Relaxed structures from a DFT study of the etch step (*N)2SiF2 + H2O(g) → (*N)SiF2(OH) + *NH (H2O breaking the Si-N back bond; once the site has reacted with 1 HF) on β-Si3N4(10-10) with 4.5 NH2 and 4.5 NH per nm²

They can include metastable forms, forms that only their symmetry keeps from distorting, and reference structures, such as a clean host or a free molecule. Many lattices were held, and may come from another functional. Learned potentials proposed many of the starting structures, and made any amorphous part.

A slab (2 F, 31 H, 53 N, 1 O and 36 Si atoms), relaxed in r2SCAN+rVV10 with the first 48 atoms held:
123
Lattice="11.5584 0 0 -1.5723 11.451 0 0 0 22.5" pbc="T T F"
H 10.96 0.42 6
H 8.77 2.33 6
H 6.58 4.23 6
H 4.39 6.14 6
H 2.2 8.05 6
H 0.01 9.96 6
H 4.84 0.96 7.16
H 2.65 2.87 7.16
H 0.46 4.78 7.16
H 9.83 6.69 7.16
H 7.64 8.6 7.16
H 5.45 10.5 7.16
Si 10.87 0.32 7.48
Si 8.68 2.23 7.48
Si 6.49 4.13 7.48
Si 4.31 6.04 7.48
Si 2.12 7.95 7.48
Si -0.07 9.86 7.48
N 5.23 0.48 7.96
N 9.25 0.66 7.98
N 3.04 2.39 7.96
N 7.06 2.57 7.98
N 0.86 4.29 7.96
N 4.87 4.48 7.98
N 10.23 6.2 7.96
N 2.68 6.39 7.98
N 8.04 8.11 7.96
N 0.49 8.3 7.98
N 5.85 10.02 7.96
N 9.86 10.21 7.98
N 0.35 1.51 8.18
N 9.72 3.42 8.18
N 7.54 5.33 8.18
N 5.35 7.24 8.18
N 3.16 9.15 8.18
N 0.97 11.05 8.18
Si 2 1.19 8.63
Si -0.19 3.1 8.63
Si 9.18 5 8.63
Si 6.99 6.91 8.63
Si 4.8 8.82 8.63
Si 2.61 10.73 8.63
Si 6.14 1.52 9
Si 3.95 3.42 9
Si 1.76 5.33 9
Si -0.43 7.24 9
Si 8.94 9.15 9
Si 6.75 11.06 9
N 7.259 0.612 9.935
N 5.068 2.514 9.94
N 2.881 4.417 9.938
N 0.685 6.316 9.94
N 10.047 8.235 9.95
N 7.856 10.136 9.952
N 2.128 1.295 10.347
N -0.07 3.177 10.366
N 9.295 5.075 10.368
N 7.111 6.988 10.363
N 4.885 8.879 10.378
N 2.751 10.796 10.371
Si 3.267 0.392 11.282
Si 1.053 2.259 11.322
Si 10.425 4.168 11.322
Si 8.235 6.078 11.321
Si 6.05 7.988 11.315
Si 3.889 9.929 11.374
Si 7.412 0.769 11.647
Si 5.212 2.642 11.657
Si 3.008 4.538 11.653
Si 0.803 6.459 11.664
Si 10.167 8.364 11.685
Si 7.989 10.285 11.677
N 9.033 0.428 12.125
N 6.852 2.343 12.113
N 4.642 4.209 12.143
N 2.467 6.139 12.09
H 0.862 8.774 12.057
N 0.218 7.989 12.156
N 9.618 9.946 12.168
N 4.179 1.447 12.289
N 1.973 3.338 12.315
N -0.212 5.239 12.302
N 9.132 7.15 12.309
N 6.944 9.074 12.293
N 0.746 10.895 12.332
N 4.813 11.036 12.284
N 0.16 1.233 12.398
N 9.55 3.152 12.429
N 7.359 5.052 12.426
N 5.188 6.919 12.389
N 3.206 8.942 12.65
Si 3.551 7.276 12.756
Si 10.1 1.558 12.876
Si 7.912 3.468 12.863
Si 5.716 5.355 12.855
Si -0.852 11.099 12.85
H 4.491 0.984 13.136
H 2.425 2.823 13.064
H 1.301 10.568 13.112
H 0.102 4.819 13.168
H 9.446 6.746 13.182
H 7.14 8.747 13.23
H 5.054 10.713 13.213
F 2.73 10.894 14.328
Si 2.986 9.245 14.402
N 3.336 7.305 14.526
N 10.075 1.211 14.564
N 7.798 3.121 14.552
N 5.475 5.211 14.569
N -0.69 10.781 14.557
H 6.88 2.946 14.932
H 4.996 4.383 14.895
H 2.514 6.831 14.886
H 1.414 0.05 15.039
H 9.18 1.401 14.999
H 4.158 6.964 15.021
H 0.797 9.528 14.992
H 9.984 10.688 15.043
H 10.807 1.65 15.111
O 1.542 8.901 15.104
H 8.345 3.673 15.2
H 6.259 5.41 15.174
F 4.363 9.473 15.229

A slab (2 F, 31 H, 53 N, 1 O and 36 Si atoms), relaxed in r2SCAN+rVV10 with the first 48 atoms held:
123
Lattice="11.5584 0 0 -1.5723 11.451 0 0 0 22.5" pbc="T T F"
H 10.96 0.42 6
H 8.77 2.33 6
H 6.58 4.23 6
H 4.39 6.14 6
H 2.2 8.05 6
H 0.01 9.96 6
H 4.84 0.96 7.16
H 2.65 2.87 7.16
H 0.46 4.78 7.16
H 9.83 6.69 7.16
H 7.64 8.6 7.16
H 5.45 10.5 7.16
Si 10.87 0.32 7.48
Si 8.68 2.23 7.48
Si 6.49 4.13 7.48
Si 4.31 6.04 7.48
Si 2.12 7.95 7.48
Si -0.07 9.86 7.48
N 5.23 0.48 7.96
N 9.25 0.66 7.98
N 3.04 2.39 7.96
N 7.06 2.57 7.98
N 0.86 4.29 7.96
N 4.87 4.48 7.98
N 10.23 6.2 7.96
N 2.68 6.39 7.98
N 8.04 8.11 7.96
N 0.49 8.3 7.98
N 5.85 10.02 7.96
N 9.86 10.21 7.98
N 0.35 1.51 8.18
N 9.72 3.42 8.18
N 7.54 5.33 8.18
N 5.35 7.24 8.18
N 3.16 9.15 8.18
N 0.97 11.05 8.18
Si 2 1.19 8.63
Si -0.19 3.1 8.63
Si 9.18 5 8.63
Si 6.99 6.91 8.63
Si 4.8 8.82 8.63
Si 2.61 10.73 8.63
Si 6.14 1.52 9
Si 3.95 3.42 9
Si 1.76 5.33 9
Si -0.43 7.24 9
Si 8.94 9.15 9
Si 6.75 11.06 9
N 7.26 0.611 9.936
N 5.076 2.515 9.932
N 2.872 4.401 9.948
N 0.688 6.32 9.947
N 10.05 8.23 9.941
N 7.86 10.144 9.943
N 2.092 1.238 10.373
N -0.082 3.179 10.359
N 9.289 5.084 10.364
N 7.101 6.991 10.366
N 4.924 8.899 10.354
N 2.73 10.838 10.385
Si 1.049 2.273 11.311
Si 10.422 4.18 11.316
Si 8.227 6.083 11.32
Si 6.033 7.983 11.329
Si 3.898 9.925 11.313
Si 3.268 0.396 11.366
Si 5.233 2.69 11.644
Si 7.405 0.775 11.652
Si 3.02 4.562 11.668
Si 0.828 6.465 11.675
Si 10.183 8.357 11.662
Si 7.985 10.289 11.658
N 9.03 0.423 12.149
N 6.872 2.363 12.078
N 4.66 4.244 12.136
N 2.471 6.141 12.129
H 0.91 8.757 12.137
N 9.645 9.961 12.084
N 0.225 8.001 12.176
N 4.205 1.498 12.294
N 1.978 3.342 12.284
N -0.226 5.26 12.29
N 9.129 7.171 12.305
N 6.955 9.077 12.297
N 4.812 11.019 12.273
N 0.132 1.276 12.403
N 9.548 3.173 12.429
N 7.361 5.068 12.43
N 5.17 6.95 12.425
N 3.15 8.896 12.457
N 0.808 11.028 12.63
Si -0.891 11.145 12.76
Si 10.072 1.589 12.879
Si 7.908 3.486 12.87
Si 5.725 5.387 12.889
Si 3.527 7.297 12.875
H 3.731 1.813 13.132
H 5.141 10.59 13.128
H -0.078 4.963 13.245
H 9.449 6.754 13.168
H 7.246 8.68 13.18
H 1.915 3.216 13.286
H 2.95 9.444 13.302
H 4.865 0.13 13.761
Si 1.209 10.981 14.375
O 2.876 10.96 14.383
N -0.798 10.855 14.512
N 10.082 1.312 14.591
N 7.794 3.142 14.556
N 5.619 5.121 14.592
N 3.31 7.068 14.578
H -1.1 9.926 14.791
H 6.86 3.307 14.924
H 2.335 7.065 14.858
H 9.151 1.367 14.993
H 4.717 5.411 14.965
H 0.239 0.078 15.056
F 2.599 0.989 15.081
H 10.657 1.984 15.092
H 8.455 3.633 15.148
H 6.341 5.587 15.13
H 3.784 7.745 15.167
F 1.169 9.579 15.199

A slab (2 F, 31 H, 53 N, 1 O and 36 Si atoms), relaxed in r2SCAN+rVV10 with the first 48 atoms held:
123
Lattice="11.5584 0 0 -1.5723 11.451 0 0 0 22.5" pbc="T T F"
H 10.96 0.42 6
H 8.77 2.33 6
H 6.58 4.23 6
H 4.39 6.14 6
H 2.2 8.05 6
H 0.01 9.96 6
H 4.84 0.96 7.16
H 2.65 2.87 7.16
H 0.46 4.78 7.16
H 9.83 6.69 7.16
H 7.64 8.6 7.16
H 5.45 10.5 7.16
Si 10.87 0.32 7.48
Si 8.68 2.23 7.48
Si 6.49 4.13 7.48
Si 4.31 6.04 7.48
Si 2.12 7.95 7.48
Si -0.07 9.86 7.48
N 5.23 0.48 7.96
N 9.25 0.66 7.98
N 3.04 2.39 7.96
N 7.06 2.57 7.98
N 0.86 4.29 7.96
N 4.87 4.48 7.98
N 10.23 6.2 7.96
N 2.68 6.39 7.98
N 8.04 8.11 7.96
N 0.49 8.3 7.98
N 5.85 10.02 7.96
N 9.86 10.21 7.98
N 0.35 1.51 8.18
N 9.72 3.42 8.18
N 7.54 5.33 8.18
N 5.35 7.24 8.18
N 3.16 9.15 8.18
N 0.97 11.05 8.18
Si 2 1.19 8.63
Si -0.19 3.1 8.63
Si 9.18 5 8.63
Si 6.99 6.91 8.63
Si 4.8 8.82 8.63
Si 2.61 10.73 8.63
Si 6.14 1.52 9
Si 3.95 3.42 9
Si 1.76 5.33 9
Si -0.43 7.24 9
Si 8.94 9.15 9
Si 6.75 11.06 9
N 7.26 0.614 9.924
N 5.074 2.511 9.932
N 2.88 4.407 9.938
N 0.685 6.315 9.939
N 7.854 10.134 9.946
N 10.051 8.233 9.951
N 2.114 1.291 10.355
N -0.08 3.187 10.361
N 9.285 5.084 10.362
N 7.091 6.985 10.365
N 4.88 8.869 10.383
N 2.75 10.814 10.399
Si 3.259 0.405 11.31
Si 1.044 2.272 11.324
Si 10.427 4.185 11.317
Si 8.235 6.088 11.318
Si 6.044 7.981 11.336
Si 3.909 9.927 11.369
Si 7.425 0.798 11.63
Si 5.234 2.686 11.644
Si 3.025 4.583 11.647
Si 0.824 6.487 11.658
Si 10.184 8.393 11.681
Si 8.008 10.304 11.665
N 9.039 0.447 12.104
N 6.873 2.375 12.068
N 4.663 4.248 12.119
N 2.489 6.191 12.056
N 9.648 9.987 12.13
N 0.234 8.015 12.174
H 0.878 8.807 12.168
N 4.198 1.478 12.315
N 2.004 3.347 12.286
N -0.191 5.255 12.279
N 9.138 7.179 12.284
N 6.945 9.099 12.293
N 4.842 11.039 12.283
N 0.149 1.272 12.415
N 9.559 3.177 12.431
N 7.378 5.074 12.438
N 5.198 6.946 12.454
N 0.773 10.971 12.458
N 3.258 8.963 12.715
Si 10.091 1.583 12.88
H 3.534 1.944 12.934
Si 7.924 3.486 12.874
Si 5.741 5.367 12.89
Si 3.556 7.252 12.893
Si -0.865 11.147 12.91
H 5.349 10.554 13.018
H 1.657 3.479 13.228
H 7.116 8.794 13.243
H -0.405 5.265 13.266
H 9.137 7.005 13.279
H 1.292 10.98 13.337
H 4.707 0.437 13.639
Si 3.157 9.706 14.27
O 2.914 11.282 14.399
N 3.322 6.771 14.536
N 10.056 1.211 14.554
N 7.836 3.116 14.553
N 5.656 5.023 14.578
N -0.776 10.948 14.612
H 2.356 6.69 14.823
H 9.172 1.378 15.019
H 6.921 3.296 14.953
H 4.729 5.183 14.957
H -0.077 10.303 14.959
H 10.834 1.529 15.117
H 8.545 3.548 15.135
F 1.931 9.104 15.1
F 4.467 9.341 15.114
H 9.917 10.86 15.124
H 6.336 5.501 15.157
H 3.851 7.22 15.272

A slab (2 F, 31 H, 53 N, 1 O and 36 Si atoms), relaxed in r2SCAN+rVV10 with the first 48 atoms held:
123
Lattice="11.5584 0 0 -1.5723 11.451 0 0 0 22.5" pbc="T T F"
H 10.96 0.42 6
H 8.77 2.33 6
H 6.58 4.23 6
H 4.39 6.14 6
H 2.2 8.05 6
H 0.01 9.96 6
H 4.84 0.96 7.16
H 2.65 2.87 7.16
H 0.46 4.78 7.16
H 9.83 6.69 7.16
H 7.64 8.6 7.16
H 5.45 10.5 7.16
Si 10.87 0.32 7.48
Si 8.68 2.23 7.48
Si 6.49 4.13 7.48
Si 4.31 6.04 7.48
Si 2.12 7.95 7.48
Si -0.07 9.86 7.48
N 5.23 0.48 7.96
N 9.25 0.66 7.98
N 3.04 2.39 7.96
N 7.06 2.57 7.98
N 0.86 4.29 7.96
N 4.87 4.48 7.98
N 10.23 6.2 7.96
N 2.68 6.39 7.98
N 8.04 8.11 7.96
N 0.49 8.3 7.98
N 5.85 10.02 7.96
N 9.86 10.21 7.98
N 0.35 1.51 8.18
N 9.72 3.42 8.18
N 7.54 5.33 8.18
N 5.35 7.24 8.18
N 3.16 9.15 8.18
N 0.97 11.05 8.18
Si 2 1.19 8.63
Si -0.19 3.1 8.63
Si 9.18 5 8.63
Si 6.99 6.91 8.63
Si 4.8 8.82 8.63
Si 2.61 10.73 8.63
Si 6.14 1.52 9
Si 3.95 3.42 9
Si 1.76 5.33 9
Si -0.43 7.24 9
Si 8.94 9.15 9
Si 6.75 11.06 9
N 7.262 0.608 9.937
N 5.082 2.518 9.931
N 2.877 4.404 9.944
N 0.691 6.317 9.947
N 10.051 8.225 9.943
N 7.86 10.139 9.947
N 2.097 1.262 10.377
N -0.086 3.198 10.36
N 9.275 5.092 10.363
N 7.083 6.996 10.365
N 4.903 8.899 10.353
N 2.717 10.841 10.384
Si 1.05 2.293 11.314
Si 10.418 4.195 11.317
Si 8.219 6.094 11.317
Si 6.025 7.993 11.328
Si 3.892 9.936 11.312
Si 3.272 0.412 11.369
Si 5.24 2.7 11.643
Si 7.41 0.784 11.651
Si 3.026 4.578 11.66
Si 0.83 6.471 11.674
Si 10.191 8.367 11.663
Si 7.986 10.297 11.661
N 6.878 2.376 12.077
N 4.669 4.262 12.115
N 2.479 6.157 12.119
H 0.926 8.76 12.145
N 9.651 9.971 12.083
N 9.033 0.433 12.156
N 0.234 8.009 12.176
N 4.198 1.522 12.316
N 1.999 3.347 12.29
N -0.199 5.248 12.288
N 9.15 7.167 12.28
N 6.956 9.084 12.281
N 4.798 11.044 12.251
N 0.128 1.294 12.402
N 9.541 3.193 12.433
N 7.358 5.094 12.446
N 5.167 6.973 12.444
N 3.148 8.918 12.471
N 0.805 11.055 12.636
Si -0.892 11.162 12.759
Si 10.071 1.608 12.883
Si 7.904 3.505 12.875
Si 5.717 5.402 12.891
Si 3.52 7.313 12.882
H 3.576 1.97 12.985
H 1.662 3.474 13.236
H 4.863 10.807 13.232
H -0.48 5.321 13.255
H 8.996 7.115 13.276
H 6.833 9.013 13.281
H 2.93 9.468 13.307
H 4.734 0.337 13.773
Si 1.199 11.025 14.385
O 2.866 11.074 14.371
N -0.803 10.854 14.511
N 10.084 1.33 14.595
N 7.789 3.158 14.562
N 5.595 5.116 14.59
N 3.289 7.076 14.581
H -1.09 9.917 14.774
H 6.855 3.325 14.929
H 2.312 7.059 14.851
H 9.156 1.412 15.002
H 4.684 5.389 14.956
H 0.229 0.063 15.067
F 2.544 1.008 15.124
H 10.682 1.986 15.091
H 6.302 5.586 15.145
H 8.451 3.649 15.152
H 3.75 7.751 15.183
F 1.205 9.612 15.189
